Simulation summary

1. Al<sub>3</sub>AsSb<sub>2</sub> (I-4m2): DFT-PBEsol bulk elastic modulus 59 GPa
2. Ta4Cu3AgAl4 (P2/m): DFT-PBEsol bulk elastic modulus 180 GPa
3. BaPtGa (P63/mmc): DFT-PBEsol bulk elastic modulus 63 GPa
4. H<sub>6</sub>O<sub>2</sub>ICl (R3m): vdW-DF-C09 (remark: doubtful: it relaxed to a cell whose proportions differ from the given one's by over 8%) bulk elastic modulus 17 GPa
5. Na<sub>2</sub>RbCs<sub>3</sub>P<sub>2</sub> (P3m1): SevenNet-l3i5 (machine-learned potential) bulk elastic modulus 15 GPa
6. In2Ga2S3Te (P3m1): MACE-MPA-0+D3(BJ) (machine-learned potential) bulk elastic modulus 36 GPa
7. Cu<sub>2</sub>NiAl (Pmm2): PET-OMat-S (machine-learned potential) bulk elastic modulus 148 GPa
8. ZnInScMg (Pmmm): PET-OMat-S (machine-learned potential) bulk elastic modulus 60 GPa
9. CuCa<sub>2</sub>Si (Fm-3m): DFT-PBEsol bulk elastic modulus 51 GPa
10. Al<sub>7</sub>Ag (P-1): EAM (force field) bulk elastic modulus 88 GPa
11. CuAg (P-6m2): DFT-PBEsol bulk elastic modulus 136 GPa
12. PbZn3TeSe2S (Pm): DFT-PBEsol bulk elastic modulus 45 GPa
13. stannite Cu2CdSnS4 (I-42m): DFT-r2SCAN bulk elastic modulus 72 GPa
14. GaBrI<sub>2</sub> (Cm): DFT (LDA) bulk elastic modulus 13 GPa
15. MnCuGdGe<sub>2</sub> (I-4m2): DFT-r2SCAN bulk elastic modulus 97 GPa
16. RuTi<sub>5</sub> (P4/mmm): DFT-PBEsol bulk elastic modulus 138 GPa
17. MgCa<sub>2</sub>S<sub>3</sub> (P-3m1): DFT-PBEsol bulk elastic modulus 67 GPa
18. In<sub>2</sub>ZnMg<sub>3</sub> (P4/mmm): PET-OMat-S (machine-learned potential) (remark: doubtful: it relaxed to a cell whose proportions differ from the given one's by over 8%) bulk elastic modulus 41 GPa
19. SnY<sub>2</sub>CaO (P4/mmm): DFT-PBEsol bulk elastic modulus 81 GPa
20. NiRhW<sub>2</sub> (Pmm2): DFT-PBEsol bulk elastic modulus 303 GPa
21. Mg<sub>2</sub>SiGeBi<sub>4</sub> (I-4): PET-OMat-S (machine-learned potential) bulk elastic modulus 32 GPa
22. CdMn<sub>3</sub>Te<sub>4</sub> (P-43m): PET-OMat-S (machine-learned potential) (remark: not the ground state) bulk elastic modulus 37 GPa
23. Ca3InPd4 (Im-3m): PET-OMAD-S (machine-learned potential) bulk elastic modulus 75 GPa
24. VZrC<sub>2</sub> (P6<sub>3</sub>/mmc): DFT-PBEsol bulk elastic modulus 259 GPa